{"formula": "amorphous InGaZnO4 with a low mass density of 4.75 g cm⁻³", "case": "In atom (neighbours O at 2.09, 2.13, 2.20, 2.25, 2.30 and 2.44 Å; nearest metal Zn at 2.88 Å; 3.87 Å from the defect) at an O vacancy (charge +1; the missing O was bonded to 1 In and 3 Zn; nearest metals In at 2.1 Å, Zn at 2.1 Å, Zn at 2.4 Å, Zn at 3.0 Å and Zn at 3.1 Å)", "xc": "LAK on r²SCAN geometries", "remark": "not checked against measurements; a learned potential made the glass; it may ionize in a larger cell; the isotropic part lacks core polarization; this form is never the stable one in HSE06", "¹¹⁵In isotropic hyperfine coupling constant [MHz]": 117, "principal value of A(¹¹⁵In) with the smallest magnitude [MHz]": 116, "¹¹⁵In A-tensor principal value (middle by absolute value) [MHz]": 117, "strongest principal hyperfine coupling to the indium-115 nucleus [MHz]": 118}